molybdenum trioxide-II was studied in rev-vdW-DF2, where its density ρ equals 4.64 g/cm3 and its E_hull (compound itself excluded from the hull) equals 26 meV atom⁻¹. Experimentally, MoO3 (Pnma) has a density of 4.696 g/cm³ (299 K).

NdScTe6 in C2/m, No. 12 was studied in r2SCAN+rVV10, where its density ρ equals 6.67 g/cm3, its E_hull (compound itself excluded from the hull) equals 47 meV atom⁻¹ and its DOS at E_F equals 0.20 per eV per atom.